DFT results

HSE06 gives a (101)-oriented surface of tetragonal CuCo4 (I4/m, #87) (slab thickness = 8.9 Å) (remark: doubtful: it includes the strain energy of another functional's geometry) a surface energy γ of 1.75 J m-2.
r²SCAN+SOC gives a (100)-oriented surface of tetragonal BaHAt (P4/nmm, #129) (slab thickness = 11.8 Å) (remark: doubtful: it includes the strain energy of another functional's geometry) a surface energy γ of 0.37 J m-2.
r2SCAN gives a (11-20)-oriented surface of hexagonal TaGe2 (P6222, #180) (slab thickness = 9.1 Å) a surface energy γ of 1.50 J m-2.
PET-MAD-S 1.6 (machine-learned potential) predicts that the (11-20) surface of V2CGe (P63/mmc) (5.9 Å film) has a surface energy γ of 2.55 J m-2.